Relaxed structures from a DFT study of Si on Al's site next to Si on Al's site in AlAs (F-43m)

They can include metastable forms and reference structures, such as a clean host or a free molecule. Learned potentials proposed many of the starting structures, and made any amorphous part.

A periodic cell (Al126As128Si2, charge +2), relaxed in DD-r2SCAN (12.1% exact exchange):
256
Lattice="-11.3351 11.3351 11.3351 11.3351 -11.3351 11.3351 11.3351 11.3351 -11.3351" pbc="T T T"
Al 8.508 11.338 -8.493
As 9.918 9.913 -7.084
As 7.105 12.773 -7.079
Al 11.333 5.672 -5.668
Al 16.999 5.665 -5.665
Al 8.496 8.497 -5.669
Al 5.678 11.344 -5.662
Al 11.337 11.317 -5.668
As 7.083 4.253 -4.251
As 4.251 7.084 -4.25
As 9.914 7.084 -4.251
As 7.083 9.915 -4.25
As 12.754 9.911 -4.252
As 12.754 4.257 -4.249
As 9.917 12.735 -4.249
As 4.254 12.756 -4.25
Al 17 2.829 -2.828
Al 11.337 2.852 -2.833
Al 2.839 5.662 -2.838
Al 8.496 5.671 -2.832
Al 14.174 5.672 -2.828
Al 5.664 8.499 -2.831
Al 11.333 8.497 -2.833
Al 2.835 11.335 -2.831
Al 8.492 11.321 -2.823
Al 5.662 14.166 -2.822
As 12.754 1.431 -1.414
As 18.426 1.422 -1.412
As 4.259 4.243 -1.42
As 9.918 4.256 -1.417
As 15.594 4.253 -1.41
As 7.078 7.085 -1.41
As 12.754 7.086 -1.415
As 4.248 9.915 -1.413
As 9.916 9.914 -1.413
As 1.416 12.745 -1.41
As 7.079 12.746 -1.413
As 4.245 15.583 -1.414
As 1.414 18.418 -1.414
Al 0.004 0.011 0.011
Al 17.019 0.013 0.013
Al 2.845 2.822 -0.012
Al 8.508 2.831 -0.008
Al 14.18 2.846 0.012
Al 5.665 5.662 0.004
Al 11.337 5.672 0.001
Al 2.831 8.495 -0.004
Al 8.495 8.499 0.007
Al -0.005 11.329 0.003
Al 5.66 11.328 0.007
Al 11.33 11.338 -0.006
Al 2.828 14.163 0.006
Al 8.484 14.15 0.019
Al 0 16.998 0.004
Al 5.662 16.991 0.003
Al 2.831 19.832 -0.002
As 12.754 -1.415 1.431
As 18.426 -1.412 1.423
As -1.415 1.441 1.441
As 4.259 1.41 1.41
As 9.921 1.393 1.393
As 15.594 1.423 1.424
As 1.419 4.248 1.403
As 7.091 4.246 1.412
As 12.751 4.252 1.418
As 4.237 7.083 1.431
As 9.919 7.085 1.416
As 1.416 9.901 1.429
As 7.074 9.914 1.427
As 4.244 12.745 1.424
As 9.917 12.748 1.421
As 1.416 15.579 1.424
As 7.079 15.582 1.423
As -1.416 18.418 1.418
As 1.416 21.251 1.416
Al 17 -2.828 2.83
Al 2.845 -0.013 2.822
Al 8.509 -0.009 2.831
Al 14.18 0.011 2.846
Al 0.038 2.84 2.84
Al 5.683 2.82 2.821
Al 11.339 2.822 2.823
Al 17.007 2.843 2.843
Al 2.845 5.626 2.823
Al -2.831 5.707 2.834
Al 8.509 5.663 2.829
Al 14.166 5.671 2.836
Al -0.033 8.503 2.82
Al 5.662 8.493 2.845
Al 11.335 8.505 2.83
Al 2.825 11.331 2.838
Al 8.497 11.329 2.84
Al -0.005 14.166 2.84
Al 5.66 14.162 2.841
Al 2.835 17 2.834
Al 0.002 19.832 2.833
Al 11.337 -2.833 2.852
As 4.259 -1.42 4.244
As 1.419 1.402 4.248
As 7.091 1.411 4.246
As 4.268 4.246 4.246
As 9.921 4.241 4.241
As 7.093 7.084 4.248
As 12.749 7.086 4.248
As -1.421 9.932 4.237
As -1.419 15.59 4.248
As 1.419 18.418 4.249
As 7.083 -4.251 4.254
As 12.754 -4.249 4.257
As 9.918 -1.417 4.256
As 15.594 -1.41 4.254
As 12.751 1.418 4.252
As -1.376 4.31 4.31
As 15.584 4.253 4.254
As 1.383 7.046 4.28
As -4.25 7.087 4.264
As 4.22 9.901 4.268
As 9.92 9.919 4.25
As 1.416 12.739 4.267
As 7.074 12.742 4.255
As 4.248 15.582 4.254
Al 2.845 2.822 5.626
Al -2.842 8.537 5.632
Al 11.333 -5.668 5.672
Al 16.999 -5.665 5.665
Al 2.839 -2.839 5.662
Al 8.496 -2.832 5.672
Al 14.174 -2.828 5.672
Al 5.665 0.004 5.662
Al 11.337 0 5.672
Al -2.831 2.833 5.707
Al 8.509 2.829 5.663
Al 14.166 2.835 5.672
Si 0.032 5.674 5.674
Al 5.694 5.659 5.659
Al 11.335 5.663 5.664
Al 16.987 5.672 5.672
Al 2.839 8.47 5.699
Al 8.511 8.501 5.668
Al 14.16 8.504 5.665
Al -0.033 11.349 5.666
Al 5.662 11.324 5.675
Al -2.843 14.183 5.658
Al 2.831 14.173 5.674
Al 8.495 14.162 5.67
As 1.383 4.279 7.046
As 4.251 -4.251 7.085
As 9.914 -4.251 7.085
As 7.078 -1.41 7.085
As 12.754 -1.415 7.086
As 4.237 1.431 7.083
As 9.919 1.416 7.086
As 7.093 4.248 7.084
As 12.749 4.248 7.086
As -4.25 4.264 7.088
As -1.353 7.084 7.085
As 4.278 7.084 7.085
As 9.923 7.084 7.085
As 15.576 7.084 7.085
As -4.25 9.905 7.081
As 1.383 9.889 7.123
As 7.093 9.92 7.085
As -7.081 12.748 7.084
As 4.237 12.738 7.086
As -1.418 12.768 7.083
As 7.078 15.579 7.084
Al 8.496 -5.67 8.497
Al 5.664 -2.831 8.499
Al 11.333 -2.833 8.497
Al 2.831 -0.004 8.495
Al 8.495 0.007 8.499
Al -0.033 2.82 8.503
Al 5.662 2.845 8.494
Al 11.335 2.829 8.505
Al -2.842 5.632 8.537
Al 2.839 5.699 8.47
Al 8.511 5.668 8.501
Al 14.16 5.664 8.504
Al -5.683 8.497 8.497
Si 0.032 8.495 8.495
Al 5.694 8.51 8.51
Al 11.335 8.505 8.506
Al -2.831 11.335 8.462
Al 2.845 11.346 8.543
Al 8.509 11.34 8.506
Al -5.657 14.159 8.496
As 9.918 -7.085 9.913
As 7.083 -4.251 9.915
As 12.754 -4.253 9.912
As 4.248 -1.414 9.915
As 9.916 -1.414 9.914
As 1.416 1.429 9.902
As 7.074 1.426 9.914
As -1.421 4.237 9.932
As 9.92 4.25 9.919
As 4.22 4.268 9.901
As -4.25 7.081 9.905
As 1.383 7.123 9.889
As 7.093 7.085 9.921
As -7.086 9.915 9.916
As -1.376 9.859 9.859
As 4.268 9.923 9.923
As 9.921 9.927 9.928
As -4.23 12.73 9.913
As -9.919 12.751 9.917
Al 8.508 -8.493 11.338
Al 5.678 -5.662 11.345
Al 11.337 -5.668 11.317
Al 2.835 -2.831 11.335
Al 8.492 -2.824 11.321
Al 5.66 0.007 11.328
Al 2.825 2.838 11.331
Al 8.497 2.839 11.33
Al -0.033 5.666 11.349
Al 5.662 5.675 11.324
Al -2.831 8.462 11.335
Al 2.845 8.543 11.347
Al 8.509 8.506 11.34
Al -5.663 11.326 11.326
Al 0.038 11.329 11.329
As 9.917 -4.249 12.736
As 1.416 -1.411 12.745
As 7.079 -1.413 12.746
As 4.244 1.424 12.745
As 9.917 1.421 12.748
As 1.416 4.267 12.74
As 7.074 4.254 12.742
As -7.082 7.083 12.748
As 4.237 7.086 12.738
As -4.23 9.913 12.731
As 7.105 -7.079 12.774
As 4.254 -4.25 12.756
As -1.418 7.083 12.768
Al 5.662 -2.822 14.166
Al 2.828 0.006 14.163
Al 8.484 0.019 14.15
Al -0.005 2.84 14.166
Al 5.66 2.841 14.162
Al -2.843 5.657 14.183
Al 2.831 5.674 14.173
Al 8.495 5.67 14.162
Al -5.657 8.495 14.159
As 4.245 -1.415 15.583
As 1.416 1.424 15.58
As 7.079 1.422 15.582
As -1.419 4.247 15.59
As 4.248 4.254 15.582
As 7.078 7.084 15.579
Al 0 0.004 16.999
Al 5.662 0.003 16.991
Al 2.835 2.834 17
As 1.414 -1.414 18.418
As -1.416 1.417 18.418
As 1.419 4.249 18.418
Al 2.831 -0.002 19.832
Al 0.002 2.833 19.832

A periodic cell (Al126As128Si2), relaxed in DD-r2SCAN (12.1% exact exchange):
256
Lattice="-11.3351 11.3351 11.3351 11.3351 -11.3351 11.3351 11.3351 11.3351 -11.3351" pbc="T T T"
Al 11.334 8.501 -8.503
Al 8.515 11.348 -8.507
As 12.751 7.085 -7.085
As 9.911 9.912 -7.088
As 7.102 12.765 -7.078
Al 11.333 5.67 -5.67
Al 8.494 8.499 -5.673
Al 5.678 11.345 -5.667
Al 11.34 11.314 -5.673
As 7.085 4.253 -4.254
As 4.251 7.085 -4.251
As 9.918 7.087 -4.253
As 7.083 9.917 -4.25
As 9.92 12.737 -4.253
As 12.752 4.254 -4.25
As 12.755 9.911 -4.245
As 4.267 12.765 -4.246
Al 11.334 2.843 -2.834
Al 2.837 5.665 -2.833
Al 8.502 5.672 -2.837
Al 14.171 5.67 -2.83
Al 5.666 8.502 -2.832
Al 11.336 8.499 -2.829
Al 2.844 11.342 -2.833
Al 8.499 11.331 -2.83
Al 5.689 14.192 -2.831
Al 2.837 17.002 -2.834
As 12.754 1.434 -1.408
As 18.423 1.42 -1.413
As 4.263 4.246 -1.425
As 9.921 4.256 -1.418
As 15.591 4.254 -1.413
As 7.088 7.086 -1.42
As 12.757 7.085 -1.41
As 4.247 9.916 -1.413
As 9.915 9.916 -1.412
As 1.418 12.749 -1.414
As 7.082 12.75 -1.414
As 4.25 15.584 -1.413
As 1.416 18.414 -1.418
Al 5.663 0.001 0.001
Al 11.362 0.011 0.012
Al 17.012 0.007 0.008
Al 2.839 2.827 -0.02
Al 8.507 2.837 -0.003
Al 14.179 2.845 0.012
Al 5.671 5.671 -0.003
Al 11.338 5.671 0.004
Al 2.841 8.488 0.009
Al 8.494 8.502 0.006
Al 0.001 11.329 0.004
Al 5.664 11.332 0.003
Al 2.833 14.164 0.004
Al 8.494 14.171 0.001
Al 0.001 16.997 0.003
Al 5.664 17 0.005
Al 2.831 19.831 -0.002
As 12.754 -1.408 1.435
As 18.423 -1.413 1.421
As -1.393 1.42 1.421
As 4.25 1.416 1.417
As 9.919 1.412 1.412
As 15.595 1.424 1.425
As 1.42 4.244 1.373
As 7.092 4.25 1.409
As 12.756 4.256 1.424
As 4.246 7.06 1.418
As 9.918 7.086 1.418
As 1.41 9.902 1.425
As 7.07 9.914 1.429
As 4.242 12.742 1.426
As 9.915 12.752 1.414
As 1.416 15.577 1.425
As 7.077 15.581 1.423
As 4.249 18.417 1.419
As 1.414 21.245 1.408
Al 11.334 -2.834 2.843
Al 2.838 -0.021 2.827
Al 8.507 -0.004 2.837
Al 14.179 0.012 2.846
Al 5.686 2.827 2.828
Al 11.339 2.834 2.834
Al 17.016 2.844 2.844
Al 2.812 5.624 2.849
Al -2.831 5.702 2.844
Al 8.5 5.668 2.832
Al 14.178 5.672 2.84
Al -0.034 8.5 2.837
Al 5.643 8.486 2.836
Al 11.337 8.503 2.833
Al 2.821 11.321 2.841
Al 8.496 11.333 2.833
Al -0.004 14.158 2.841
Al 5.66 14.162 2.838
Al 2.831 17 2.837
Al 0.042 2.858 2.858
As 4.263 -1.425 4.247
As 1.42 1.372 4.245
As 4.288 4.244 4.244
As 9.917 4.248 4.249
As 1.404 7.092 4.245
As 7.087 7.091 4.249
As 9.919 9.921 4.249
As -1.419 15.587 4.247
As 7.085 -4.255 4.253
As 12.752 -4.25 4.255
As 9.921 -1.418 4.256
As 15.591 -1.413 4.254
As 7.092 1.408 4.25
As 12.756 1.423 4.256
As -1.44 4.253 4.253
As 15.597 4.259 4.259
As -4.215 7.11 4.294
As 12.753 7.086 4.251
As -1.442 9.911 4.262
As 4.212 9.896 4.276
As 1.41 12.733 4.27
As 7.073 12.742 4.255
As 4.245 15.579 4.255
Si 0.794 4.859 4.86
Al 2.812 2.85 5.624
Al 11.333 -5.67 5.671
Al 2.837 -2.834 5.665
Al 8.502 -2.837 5.672
Al 14.171 -2.83 5.67
Al 5.67 -0.003 5.671
Al 11.338 0.004 5.671
Al -2.831 2.844 5.703
Al 8.5 2.832 5.668
Al 14.178 2.84 5.672
Al -5.647 5.674 5.674
Al 5.686 5.656 5.657
Al 11.337 5.665 5.665
Al 2.801 8.465 5.705
Al 8.504 8.502 5.666
Al -0.034 11.322 5.671
Al 5.653 11.32 5.669
Al -2.84 14.174 5.66
Al 2.827 14.165 5.673
Al 8.495 14.161 5.668
Al 5.663 16.999 5.669
Al -2.775 8.488 5.765
As 12.751 -7.085 7.085
As 4.251 -4.251 7.085
As 9.917 -4.254 7.087
As 7.087 -1.42 7.086
As 12.757 -1.41 7.085
As 4.246 1.418 7.06
As 9.918 1.418 7.087
As 1.404 4.245 7.092
As 7.087 4.248 7.091
As -4.215 4.294 7.11
As 12.753 4.25 7.086
As -7.079 7.086 7.086
As -1.254 7.059 7.059
As 4.263 7.081 7.081
As 9.918 7.081 7.082
As -4.262 9.924 7.087
As 7.084 9.918 7.084
As 12.751 9.917 7.079
As 4.229 12.731 7.089
As 9.917 12.75 7.083
As -1.421 12.76 7.086
As 7.074 15.576 7.084
As 1.35 9.875 7.153
Al 11.334 -8.503 8.501
Al 8.494 -5.673 8.5
Al 5.666 -2.832 8.503
Al 11.336 -2.829 8.5
Al 2.841 0.009 8.488
Al 8.494 0.006 8.502
Al -0.034 2.836 8.501
Al 5.642 2.836 8.486
Al 11.337 2.832 8.504
Al 2.802 5.704 8.465
Al 8.504 5.665 8.503
Al -2.775 5.764 8.488
Al -5.672 8.508 8.509
Si -0.089 8.486 8.486
Al 5.674 8.502 8.503
Al 11.336 8.498 8.498
Al -2.842 11.335 8.482
Al 2.819 11.33 8.535
Al 8.502 11.335 8.504
Al -5.659 14.164 8.496
Al 5.659 14.157 8.505
As 9.911 -7.088 9.912
As 7.083 -4.251 9.917
As 12.755 -4.245 9.911
As 4.247 -1.413 9.916
As 9.915 -1.412 9.916
As 1.41 1.425 9.902
As 7.07 1.428 9.914
As 9.919 4.248 9.921
As -1.442 4.261 9.912
As 4.212 4.275 9.896
As -4.262 7.086 9.924
As 7.084 7.084 9.918
As 1.35 7.153 9.876
As -7.091 9.921 9.921
As -1.385 9.906 9.907
As 4.258 9.922 9.922
As 9.918 9.913 9.913
As -4.239 12.744 9.922
Al 8.515 -8.507 11.349
Al 5.678 -5.668 11.345
Al 11.34 -5.673 11.314
Al 2.844 -2.833 11.342
Al 8.499 -2.83 11.331
Al 0.001 0.004 11.329
Al 5.664 0.003 11.332
Al 2.821 2.841 11.322
Al 8.496 2.833 11.333
Al -0.034 5.67 11.322
Al 5.653 5.669 11.32
Al -2.842 8.482 11.335
Al 2.819 8.534 11.33
Al 8.502 8.503 11.335
Al 11.33 11.333 11.333
As 9.92 -4.253 12.737
As 1.418 -1.414 12.749
As 4.242 1.425 12.742
As 1.41 4.27 12.733
As 7.073 4.255 12.742
As 4.229 7.089 12.731
As -4.239 9.922 12.744
As 7.102 -7.078 12.765
As 4.267 -4.246 12.765
As 7.082 -1.414 12.751
As 9.915 1.413 12.753
As -1.421 7.086 12.76
As 9.917 7.082 12.75
Al 5.689 -2.831 14.192
Al 2.833 0.004 14.164
Al 8.494 0 14.171
Al -0.004 2.841 14.158
Al 5.66 2.838 14.162
Al -2.84 5.66 14.175
Al 2.827 5.673 14.165
Al 8.495 5.668 14.162
Al -5.659 8.496 14.164
Al 5.659 8.505 14.157
As 4.25 -1.413 15.584
As 1.416 1.424 15.577
As 7.077 1.423 15.581
As -1.419 4.247 15.588
As 4.245 4.255 15.58
As 7.074 7.083 15.576
Al 2.837 -2.834 17.003
Al 0.001 0.003 16.998
Al 5.664 0.005 17.001
Al 2.831 2.837 17.001
Al 5.663 5.668 16.999
As 4.249 1.419 18.417
Al 2.831 -0.002 19.831
As 1.414 1.408 21.245

A periodic cell (Al126As128Si2, charge +2), relaxed in r2SCAN:
256
Lattice="-11.3575 11.3575 11.3575 11.3575 -11.3575 11.3575 11.3575 11.3575 -11.3575" pbc="T T T"
Al 8.525 11.36 -8.509
As 9.937 9.932 -7.098
As 7.118 12.798 -7.093
Al 11.356 5.683 -5.679
Al 17.033 5.676 -5.676
Al 8.513 8.514 -5.681
Al 11.36 11.339 -5.679
Al 5.689 11.367 -5.672
As 7.097 4.262 -4.259
As 12.78 4.266 -4.257
As 4.26 7.098 -4.259
As 9.933 7.098 -4.259
As 7.097 9.935 -4.259
As 12.78 9.931 -4.261
As 4.262 12.781 -4.258
As 9.937 12.76 -4.257
Al 17.033 2.835 -2.833
Al 11.36 2.858 -2.838
Al 2.845 5.673 -2.844
Al 8.513 5.683 -2.837
Al 14.202 5.683 -2.834
Al 5.676 8.516 -2.837
Al 11.356 8.514 -2.839
Al 8.509 11.343 -2.829
Al 2.84 11.357 -2.836
Al 5.673 14.194 -2.827
As 12.78 1.435 -1.417
As 18.463 1.425 -1.415
As 4.268 4.252 -1.423
As 9.938 4.264 -1.42
As 15.625 4.262 -1.412
As 7.092 7.099 -1.413
As 12.779 7.1 -1.418
As 4.256 9.934 -1.416
As 9.935 9.933 -1.416
As 1.419 12.77 -1.413
As 7.093 12.771 -1.416
As 4.253 15.614 -1.417
As 1.416 18.454 -1.417
Al 0.004 0.011 0.011
Al 17.052 0.013 0.014
Al 2.851 2.828 -0.013
Al 8.525 2.836 -0.008
Al 14.208 2.852 0.012
Al 5.676 5.672 0.004
Al 11.359 5.683 0.001
Al 2.836 8.512 -0.004
Al 8.512 8.515 0.007
Al 5.671 11.35 0.007
Al 11.352 11.36 -0.006
Al 2.834 14.191 0.006
Al 8.501 14.178 0.019
Al 0 17.032 0.004
Al 5.673 17.024 0.003
Al 2.837 19.871 -0.002
As 12.78 -1.417 1.435
As 18.462 -1.415 1.425
As -1.417 1.443 1.444
As 4.267 1.413 1.413
As 9.94 1.396 1.396
As 15.625 1.426 1.427
As 1.422 4.256 1.405
As 7.105 4.254 1.414
As 12.777 4.261 1.421
As 4.245 7.097 1.434
As 9.939 7.099 1.419
As 1.419 9.921 1.432
As 7.088 9.934 1.43
As 4.253 12.77 1.427
As 9.937 12.773 1.424
As 1.419 15.61 1.427
As 7.093 15.613 1.426
As -1.419 18.455 1.42
As 1.419 21.293 1.419
Al 17.033 -2.833 2.835
Al 2.851 -0.013 2.828
Al 8.525 -0.009 2.837
Al 0.038 2.845 2.845
Al 5.695 2.826 2.826
Al 11.362 2.828 2.828
Al 17.041 2.849 2.849
Al 2.851 5.636 2.828
Al -2.836 5.718 2.839
Al 8.526 5.674 2.835
Al 14.194 5.683 2.841
Al -0.033 8.52 2.825
Al 11.357 8.522 2.835
Al 2.831 11.353 2.844
Al 8.514 11.352 2.845
Al -0.005 14.194 2.846
Al 5.671 14.19 2.847
Al 2.84 17.033 2.84
Al 0.002 19.871 2.839
Al 11.36 -2.839 2.858
Al 14.208 0.012 2.852
Al 5.673 8.51 2.851
As 9.941 4.25 4.25
As -1.424 9.952 4.245
As 7.097 -4.259 4.262
As 12.78 -4.257 4.266
As 4.268 -1.423 4.252
As 9.938 -1.42 4.264
As 15.625 -1.412 4.262
As 1.422 1.405 4.256
As 7.105 1.414 4.254
As 12.777 1.42 4.261
As -1.38 4.316 4.316
As 4.277 4.254 4.254
As 15.615 4.262 4.262
As -4.259 7.101 4.272
As 1.387 7.061 4.286
As 7.107 7.098 4.257
As 12.774 7.1 4.257
As 4.229 9.921 4.276
As 9.94 9.938 4.258
As 1.419 12.765 4.276
As 7.088 12.767 4.263
As -1.422 15.621 4.256
As 4.256 15.613 4.262
As 1.422 18.454 4.258
Al 2.851 2.827 5.637
Al -2.848 8.554 5.643
Al 11.356 -5.68 5.683
Al 17.033 -5.676 5.676
Al 2.845 -2.844 5.673
Al 8.513 -2.838 5.683
Al 14.202 -2.834 5.684
Al 5.676 0.004 5.673
Al 11.359 0 5.683
Al -2.836 2.839 5.718
Al 8.526 2.834 5.674
Al 14.194 2.841 5.683
Si 0.032 5.684 5.684
Al 5.705 5.67 5.67
Al 11.358 5.675 5.675
Al 17.021 5.683 5.683
Al 2.845 8.487 5.71
Al 8.528 8.517 5.68
Al 14.188 8.521 5.676
Al 5.673 11.346 5.687
Al -0.033 11.371 5.677
Al -2.849 14.211 5.669
Al 2.836 14.201 5.685
Al 8.512 14.19 5.682
As 4.26 -4.259 7.099
As 9.933 -4.259 7.099
As 7.092 -1.413 7.099
As 12.779 -1.418 7.1
As 4.245 1.433 7.097
As 9.939 1.419 7.1
As -4.259 4.272 7.102
As 1.387 4.286 7.061
As 7.107 4.257 7.098
As 12.774 4.256 7.1
As -1.359 7.098 7.099
As 4.287 7.098 7.099
As 9.943 7.098 7.099
As 15.606 7.098 7.099
As -4.259 9.925 7.095
As 1.387 9.911 7.136
As 7.107 9.94 7.099
As -7.096 12.773 7.098
As -1.421 12.794 7.097
As 4.245 12.763 7.1
As 7.092 15.61 7.098
Al 8.513 -5.681 8.514
Al 5.676 -2.837 8.516
Al 11.356 -2.839 8.514
Al 2.836 -0.004 8.512
Al 8.512 0.007 8.515
Al -0.033 2.825 8.52
Al 11.357 2.835 8.522
Al 5.673 2.85 8.51
Al 2.845 5.71 8.487
Al 8.528 5.679 8.518
Al 14.188 5.676 8.521
Al -5.694 8.514 8.514
Si 0.032 8.513 8.513
Al 5.705 8.527 8.527
Al 11.358 8.522 8.522
Al -2.836 11.358 8.479
Al 8.526 11.362 8.523
Al -5.669 14.187 8.512
Al -2.848 5.643 8.554
Al 2.851 11.369 8.56
As 9.938 -7.099 9.933
As 7.097 -4.259 9.935
As 12.78 -4.261 9.931
As 4.256 -1.416 9.935
As 9.935 -1.416 9.933
As 1.419 1.432 9.922
As 7.088 1.429 9.934
As 4.229 4.276 9.921
As 9.94 4.258 9.939
As -4.259 7.095 9.925
As 1.387 7.136 9.911
As 7.107 7.099 9.94
As -7.1 9.935 9.935
As -1.38 9.881 9.881
As 4.277 9.943 9.943
As 9.941 9.947 9.947
As -4.239 12.756 9.933
As -1.424 4.245 9.952
Al 11.36 -5.68 11.339
Al 8.509 -2.829 11.343
Al 5.673 5.687 11.347
Al -5.674 11.348 11.348
Al 8.525 -8.51 11.361
Al 5.689 -5.673 11.367
Al 2.84 -2.836 11.357
Al 5.671 0.007 11.35
Al 11.352 -0.006 11.36
Al 2.831 2.844 11.353
Al 8.514 2.845 11.352
Al -0.033 5.677 11.372
Al -2.836 8.478 11.358
Al 8.526 8.523 11.363
Al 2.851 8.56 11.369
Al 0.038 11.352 11.352
As 7.118 -7.093 12.798
As 4.262 -4.258 12.781
As 9.937 -4.258 12.76
As 1.419 -1.413 12.77
As 7.093 -1.416 12.771
As 4.253 1.427 12.77
As 9.937 1.424 12.773
As 1.419 4.275 12.765
As 7.088 4.263 12.768
As -7.096 7.097 12.773
As -1.421 7.097 12.794
As 4.245 7.1 12.764
As -4.239 9.932 12.756
Al 5.673 -2.827 14.194
Al 2.834 0.006 14.191
Al 8.501 0.019 14.178
Al -0.005 2.845 14.194
Al 5.671 2.847 14.19
Al -2.849 5.668 14.211
Al 2.836 5.685 14.201
Al 8.512 5.681 14.19
Al -5.669 8.512 14.187
As 4.253 -1.417 15.614
As 1.419 1.427 15.61
As 7.093 1.426 15.613
As -1.422 4.256 15.621
As 4.256 4.262 15.613
As 7.092 7.098 15.61
Al 0 0.004 17.032
Al 5.673 0.003 17.024
Al 2.84 2.84 17.033
As 1.416 -1.417 18.454
As -1.419 1.42 18.455
As 1.422 4.257 18.455
Al 2.837 -0.002 19.872
Al 0.002 2.839 19.871
As 1.419 1.419 21.293
